Calculated properties

Within optB86b-vdW, the Ti(Ta)^{0} defect in monoclinic TiNb2TaC4 (P2/m) (relative to the pure elements, supercell of 32 atoms) (remark: doubtful: it includes the strain energy of another functional's geometry) is found to have a formation energy of -0.61 eV.

The Zr(Pd)^{0} defect (7-fold site) in monoclinic ZrTiPd2Si4 (Pm) (relative to the pure elements, supercell of 32 atoms) was studied in r2SCAN (remark: doubtful: it includes the strain energy of another functional's geometry), where its formation energy equals -0.50 eV.